BaRh2S6 (P-31m); BLYP (remark: doubtful: it includes the strain energy of another functional's geometry); E_f -0.50 eV/atom
CaSe2 (C2/c); DFT-PBEsol; E_f -1.28 eV/atom